Simulation summary

Ca3Cu2Zn2P4 (P-3m1)
functional: HSE06 hybrid DFT
theoretical min. direct gap: 1.085 eV